Computed values

CuTe2I, sheet by PBEsol → theoretical minimum direct band gap 1.187 eV
TlGaSeTe, 2D slab by PBEsol (remark: doubtful) → CBM depth below vacuum 3.9 eV
Ti2PtNiSi2 [P2_1/m], sheared by +3.38% between the [100] and [010] axes by MACE-MPA-0 (machine-learned potential) → total energy per atom referenced to zero strain 6.335 meV per atom, shear stress σs 4.197 GPa
cubic perovskite cesium lead bromide, (111) in-plane biaxial strain of +2%, no out-of-plane cell relaxation by SCAN → mean in-plane normal stress in the tension-positive convention 0.815 GPa
L10 CoNi by vdW-DF-cx → frequency of the lowest Γ-point optical mode (negative values denote imaginary frequencies) 212.2 1/cm
RhCu [Pmma], under uniaxial strain of -1.2% in the [010] direction by PBE → net magnetization 0.4 μB/atom
Ba4Zr3TiO12 [P4/mmm] by r²SCAN (remark: doubtful) → hole conductivity effective mass (directional harmonic mean) 1.496 m₀
SiC3 [Imm2], +3% uniaxial strain along [100], other dimensions held by PBE+D3(BJ) → hole conductivity effective mass (directional harmonic mean) 0.542 m₀
TiNb3Ru8Al4 [R-3m] by PET-OMat-S (machine-learned potential) → shear modulus (VRH average) 105.5 GPa, E_VRH 272.7 GPa, elastic modulus C11 358.3 GPa, elastic modulus C12 147.9 GPa, elastic modulus C13 149.7 GPa, elastic modulus C33 357.7 GPa
MoNbN2 [P-6m2] by SevenNet-l3i5 (machine-learned potential) → frequency of the lowest Γ-point optical mode (negative values denote imaginary frequencies) 113.8 1/cm
K3Sb2Cl9 [P321] by mBJ → electron effective mass m* 1.13 m₀
SiSn [I212121] by PBEsol → shear modulus (VRH average) 36.93 GPa, E_VRH 92.44 GPa, Poisson's ratio (Hill) 0.252, empirical Vickers hardness estimate 5.576 GPa, longitudinal sound speed in the polycrystalline material 4.927 km s⁻¹